Simulation summary

LaZnPO (space group #129), (100) biaxial strain, ε = +1% by PET-OMAD-S (machine-learned potential) => lowest zone-center optical phonon frequency (negative if imaginary) 36.09 cm^-1
K2HgTiTe4 (space group I-42m), -4.5% biaxial strain in the (001) plane by MACE-MPA-0+D3(BJ) (machine-learned potential) => lowest zone-center optical phonon frequency (negative if imaginary) 22.40 cm^-1
Sn3HfO8 (space group #65), lattice parameters set to Sn3GeO8 values by SevenNet-0 (machine-learned potential) => lowest zone-center optical phonon frequency (negative if imaginary) 48.61 cm^-1
hcp Co (space group #194), (0001) biaxial strain, ε = +3.6% by DFT (r2SCAN) (remark: doubtful: the result may have an error that comes from the set-up or the analysis) => lowest zone-center optical phonon frequency (negative if imaginary) -198.8 cm^-1
SbNbO4 (space group Cmmm) by PET-OMat-S (machine-learned potential) => lowest zone-center optical phonon frequency (negative if imaginary) -208.1 cm^-1
CaAl2 (space group #139) by DFT (LDA) => lowest zone-center optical phonon frequency (negative if imaginary) 177.2 cm^-1
ZnHgBr4, two-dimensional crystal, biaxially strained in plane by +3.6% by DFT-PBE => lowest zone-center optical phonon frequency (negative if imaginary) -154.6 cm^-1
CsCd4P3 (space group #166) by DFT (LDA) => lowest zone-center optical phonon frequency (negative if imaginary) 41.63 cm^-1
Pb2HgZnS4 (space group #8) by MACE-MPA-0 (machine-learned potential) => lowest zone-center optical phonon frequency (negative if imaginary) 15.06 cm^-1
LaPtSb (space group #187) by DFT-PBE => lowest zone-center optical phonon frequency (negative if imaginary) -40.06 cm^-1
BaSnZr2O6 (space group Pmm2) by PW91 => lowest zone-center optical phonon frequency (negative if imaginary) 59.03 cm^-1
Ir2CoNi5Si8 (space group Pm) by MACE-MPA-0 (machine-learned potential) => lowest zone-center optical phonon frequency (negative if imaginary) 77.31 cm^-1
NbCoTe2, two-dimensional crystal, biaxially strained in plane by +2% by MACE-MPA-0 (machine-learned potential) => lowest zone-center optical phonon frequency (negative if imaginary) 32.52 cm^-1
WMoS2Se2 (space group #8) by PBE+D3(BJ) => lowest zone-center optical phonon frequency (negative if imaginary) 117.5 cm^-1, average high-frequency dielectric constant 13.32, zero-frequency electronic refractive index (directional average) 3.649
zincblende HgSe, (111) biaxial strain, ε = +2.4% by DFT-PBEsol => lowest zone-center optical phonon frequency (negative if imaginary) 117.3 cm^-1
Hg2Mg2S3Se (space group #156) by PET-OMat-S (machine-learned potential) => lowest zone-center optical phonon frequency (negative if imaginary) 16.03 cm^-1
InGaNSb (space group #160) by DFT (r2SCAN) => lowest zone-center optical phonon frequency (negative if imaginary) 61.17 cm^-1
t-Te by DFT-PBE => lowest zone-center optical phonon frequency (negative if imaginary) 82.15 cm^-1
Al3As2Sb (space group I-4m2) by DFT (r2SCAN) => lowest zone-center optical phonon frequency (negative if imaginary) 79.83 cm^-1
O3-NaCoO2 (space group #166), [0001] axis strained by -4.5%, remaining dimensions unchanged by DFT-PBEsol => lowest zone-center optical phonon frequency (negative if imaginary) 234.9 cm^-1
Re2ZnAl (space group #123) by SevenNet-l3i5 (machine-learned potential) => lowest zone-center optical phonon frequency (negative if imaginary) 53.58 cm^-1
IrRuGe2 (space group #26) by PET-OMAD-S (machine-learned potential) => lowest zone-center optical phonon frequency (negative if imaginary) 84.73 cm^-1
wurtzite GaN, +2% biaxial strain parallel to (0001), zero out-of-plane strain by DFT-PBE => lowest zone-center optical phonon frequency (negative if imaginary) 137.6 cm^-1, average high-frequency dielectric constant 6.288, zero-frequency electronic refractive index (directional average) 2.508 [experiment: unstrained GaN (P63mc): electronic permittivity 5.5; unstrained GaN (hexagonal, P63mc): refractive index 2.4]
GaAlAsSb (space group #24) by PET-OMAD-S (machine-learned potential) => lowest zone-center optical phonon frequency (negative if imaginary) 67.22 cm^-1